| Compound | Symmetry | Case | Theory | Remark | Result |
|---|---|---|---|---|---|
| InAl3Sb4 | I-42m | +1% biaxial strain in the (100) plane | GGA-PBEsol | - | frequency of the lowest Γ-point optical mode (negative values denote imaginary frequencies) 53.05 1/cm |
| AlCu<sub>2</sub>Mg<sub>8</sub>Zn | P422 | uniaxial strain ε = +0.5% along [001] | r²SCAN | - | frequency of the lowest Γ-point optical mode (negative values denote imaginary frequencies) 103.0 1/cm |
| 1T-Te<sub>2</sub>Ti | P-3m1 | uniaxial strain ε = +0.5% along [1-100] | rVV10 | - | frequency of the lowest Γ-point optical mode (negative values denote imaginary frequencies) 95.11 1/cm |
| chalcopyrite N<sub>2</sub>SiZn | - | under biaxial strain of +2.4% in the (001) plane | GGA-PBEsol | - | frequency of the lowest Γ-point optical mode (negative values denote imaginary frequencies) 176.2 1/cm; mean electronic dielectric constant ε<sub>∞</sub> 5.288; average κ<sub>L</sub> at 300 K 40.50 W m⁻¹ K⁻¹; lattice thermal conductivity perpendicular to the c axis at 300 K 39.44 W m⁻¹ K⁻¹; c-axis phonon thermal conductivity κ<sub>ph</sub> at T = 300 K 42.64 W m⁻¹ K⁻¹; isotopically pure lattice thermal conductivity κ<sub>pure</sub> at 300 K, averaged over x, y and z 42.11 W m⁻¹ K⁻¹ |
| NbRuTa<sub>2</sub> | P4/mmm | (100) in-plane biaxial strain of -2.25%, no out-of-plane cell relaxation | PET-OMAD-S (machine-learned potential) | - | frequency of the lowest Γ-point optical mode (negative values denote imaginary frequencies) 123.0 1/cm |
| CdO<sub>2</sub>Zn | Pmn2<sub>1</sub> | - | GGA-PBEsol | - | frequency of the lowest Γ-point optical mode (negative values denote imaginary frequencies) 57.82 1/cm; average κ<sub>L</sub> at 300 K 9.013 W m⁻¹ K⁻¹; isotopically pure lattice thermal conductivity κ<sub>pure</sub> at 300 K, averaged over x, y and z 9.319 W m⁻¹ K⁻¹ |
| AlB<sub>3</sub>N<sub>3</sub>P | R3m | - | PET-OMat-S (machine-learned potential) | - | frequency of the lowest Γ-point optical mode (negative values denote imaginary frequencies) 148.1 1/cm |
| Ge<sub>3</sub>O<sub>8</sub>Sn | P2/m | - | GGA-PBEsol | - | frequency of the lowest Γ-point optical mode (negative values denote imaginary frequencies) 131.6 1/cm; average κ<sub>L</sub> at 300 K 26.05 W m⁻¹ K⁻¹; isotopically pure lattice thermal conductivity κ<sub>pure</sub> at 300 K, averaged over x, y and z 27.06 W m⁻¹ K⁻¹ |
| CsTiO6Cl | P312 | - | GGA-PBEsol | - | frequency of the lowest Γ-point optical mode (negative values denote imaginary frequencies) 16.88 1/cm; mean electronic dielectric constant ε<sub>∞</sub> 3.997; direction-averaged n(0) 1.999 |
| La3YS4 | Cmmm | - | PET-OMAD-S (machine-learned potential) | - | frequency of the lowest Γ-point optical mode (negative values denote imaginary frequencies) 74.59 1/cm |
| Al<sub>2</sub>NP | P3m1 | - | vdW-DF2 | - | frequency of the lowest Γ-point optical mode (negative values denote imaginary frequencies) 95.16 1/cm |
| ZnTlAlSeTe3 | P1 | - | r²SCAN | - | frequency of the lowest Γ-point optical mode (negative values denote imaginary frequencies) 49.87 1/cm |
| A15 IrV<sub>3</sub> | - | [001], [110] shear strain component = +1.5% | r²SCAN | - | frequency of the lowest Γ-point optical mode (negative values denote imaginary frequencies) 137.6 1/cm |
| Rh<sub>2</sub>Sc<sub>3</sub>Zn | P4/mmm | - | r²SCAN | - | frequency of the lowest Γ-point optical mode (negative values denote imaginary frequencies) 93.74 1/cm |
| In2CoNiSb2 | R3m | +1% biaxial strain in the (10-10) plane | r²SCAN | - | frequency of the lowest Γ-point optical mode (negative values denote imaginary frequencies) 75.55 1/cm |
| F<sub>6</sub>MgSn | R-3 | - | GGA-PBEsol | - | frequency of the lowest Γ-point optical mode (negative values denote imaginary frequencies) 87.66 1/cm |
| Ge<sub>2</sub>Sn<sub>3</sub> | Imm2 | - | PET-OMat-S (machine-learned potential) | - | frequency of the lowest Γ-point optical mode (negative values denote imaginary frequencies) 35.99 1/cm |
| W3RuN4 | P3m1 | - | GGA-PBEsol | - | frequency of the lowest Γ-point optical mode (negative values denote imaginary frequencies) 49.67 1/cm |
| La6Te4SO | C2/m | at 8 GPa | GGA-PBEsol | - | frequency of the lowest Γ-point optical mode (negative values denote imaginary frequencies) 54.16 1/cm |
| AuK<sub>2</sub>NaO | P4/mmm | - | GGA-PBEsol | - | frequency of the lowest Γ-point optical mode (negative values denote imaginary frequencies) 33.14 1/cm |
| Ca<sub>2</sub>NiRhZn | Imm2 | at 9 GPa | PET-OMat-S (machine-learned potential) | - | frequency of the lowest Γ-point optical mode (negative values denote imaginary frequencies) 117.7 1/cm |
| Mo<sub>7</sub>Ta | Im-3m | - | MACE-MPA-0 (machine-learned potential) | - | frequency of the lowest Γ-point optical mode (negative values denote imaginary frequencies) 145.8 1/cm |
| AlN<sub>3</sub>W | P2<sub>1</sub>/m | - | r²SCAN | - | frequency of the lowest Γ-point optical mode (negative values denote imaginary frequencies) 76.90 1/cm; mean electronic dielectric constant ε<sub>∞</sub> 6.283; direction-averaged n(0) 2.506 |
| Bi<sub>2</sub>CsLi<sub>5</sub> | P3m1 | - | SG4 | - | frequency of the lowest Γ-point optical mode (negative values denote imaginary frequencies) 23.67 1/cm |
| Cd<sub>6</sub>HgSe<sub>3</sub>Te<sub>4</sub> | R3m | - | GGA-PBEsol | - | frequency of the lowest Γ-point optical mode (negative values denote imaginary frequencies) 15.20 1/cm; average κ<sub>L</sub> at 300 K 1.998 W m⁻¹ K⁻¹; lattice thermal conductivity perpendicular to the c axis at 300 K 2.141 W m⁻¹ K⁻¹; c-axis phonon thermal conductivity κ<sub>ph</sub> at T = 300 K 1.713 W m⁻¹ K⁻¹; isotopically pure lattice thermal conductivity κ<sub>pure</sub> at 300 K, averaged over x, y and z 2.014 W m⁻¹ K⁻¹ |
| BaPdInGa | R3m | - | r²SCAN | - | frequency of the lowest Γ-point optical mode (negative values denote imaginary frequencies) 71.60 1/cm |
| cubic perovskite BaCrO<sub>3</sub> | Pm-3m | - | MACE-MPA-0 (machine-learned potential) | not the ground state | frequency of the lowest Γ-point optical mode (negative values denote imaginary frequencies) 52.08 1/cm |
| Br<sub>2</sub>I<sub>4</sub>InRb<sub>2</sub>Sc | P-1 | - | r²SCAN | - | frequency of the lowest Γ-point optical mode (negative values denote imaginary frequencies) 23.46 1/cm; mean electronic dielectric constant ε<sub>∞</sub> 4.003; direction-averaged n(0) 2.001 |
| AlCo<sub>2</sub>Si | P4/mmm | - | GAM | - | frequency of the lowest Γ-point optical mode (negative values denote imaginary frequencies) 193.4 1/cm |
| CaZrIr2 | P4/mmm | - | HSE12 | - | frequency of the lowest Γ-point optical mode (negative values denote imaginary frequencies) 91.58 1/cm |
| BeHgZnTe$_{3}$ | Imm2, orthorhombic | - | revPBE0 | - | frequency of the lowest Γ-point optical mode (negative values denote imaginary frequencies) 32.63 1/cm |
| Al<sub>2</sub>In<sub>2</sub>NP<sub>3</sub> | Pmm2 | ε = +3% along [010], all other strain components zero | GFN1-xTB (tight binding) | - | frequency of the lowest Γ-point optical mode (negative values denote imaginary frequencies) 59.38 1/cm |